DFT results

formula & space group & method & result & expt. \\
\hline
PdSn2 & Fm-3m & r2SCAN meta-GGA & largest normal-mode wavenumber at the simulation cell's Brillouin-zone center 162.0 cm-1 & - \\
S3Se2TeZr3 & Cm & r2SCAN+rVV10 & largest normal-mode wavenumber at the simulation cell's Brillouin-zone center 312.5 cm-1; mixing energy relative to Zr3S4Se2 and Zr3Te4Se2 in the Cm structure 11.20 meV per atom & - \\
ZrTi3S8 & R-3m & DFT-LDA & largest normal-mode wavenumber at the simulation cell's Brillouin-zone center 378.7 cm-1 & - \\
MnF3 (manganese(III) fluoride) & Pm-3m & DFT (PBEsol) & largest normal-mode wavenumber at the simulation cell's Brillouin-zone center 511.8 cm-1; largest local magnetic moment (spin contribution) 3.453 μ_B & MnF3 (monoclinic, C2/c): ordered moment 4 μB (for Mn, neutron diffraction) \\
HfGeO4 & I-4m2 & DFT (PBEsol) & largest normal-mode wavenumber at the simulation cell's Brillouin-zone center 837.8 cm-1 & - \\
Li2S2ScSe2Tl & P1 & r2SCAN meta-GGA & largest normal-mode wavenumber at the simulation cell's Brillouin-zone center 354.2 cm-1; mixing energy relative to LiTlSSe and LiScSSe in the Cc structure 7.567 meV per atom & - \\
Al2AsInSb2 & Cm & PET-MAD-S 1.6 (machine-learned potential) & largest normal-mode wavenumber at the simulation cell's Brillouin-zone center 331.2 cm-1 & - \\
Al2AuNaSe4 & I-4 & PET-MAD-S 1.6 (machine-learned potential) & largest normal-mode wavenumber at the simulation cell's Brillouin-zone center 359.2 cm-1 & - \\
Ge2Sn5Si & Cmm2 & MACE-MPA-0 (machine-learned potential) & largest normal-mode wavenumber at the simulation cell's Brillouin-zone center 289.9 cm-1; mixing energy relative to GeSi3 and GeSn3 in the Cmme structure 47.31 meV per atom & - \\
La2N2Zn & I4/mmm & PET-OMAD-S (machine-learned potential) & largest normal-mode wavenumber at the simulation cell's Brillouin-zone center 516.4 cm-1 & - \\
AgAlGeS2Se2 & C2 & r2SCAN meta-GGA & largest normal-mode wavenumber at the simulation cell's Brillouin-zone center 437.5 cm-1; mixing energy relative to AgAlGeSe4 and AgAlGeS4 in the I-4 structure 3.252 meV per atom & - \\
CdCl2Mn & C2/m & SOGGA & largest normal-mode wavenumber at the simulation cell's Brillouin-zone center 267.9 cm-1; largest local magnetic moment (spin contribution) 4.276 μ_B & - \\